Q: What does DFT-HSE06 give for a rhodium-on-silicon substitution in 3C-SiC (defect charge of +1) (remark: from a small supercell, whose images affect the defect strongly)?
A: The interatomic separation r(Rh-C) for the 4 C atoms closest to Rh is 1.96 Å and the Rh–C bond-stretching force constant (4 nearest C neighbours) is 10.4 eV/Å².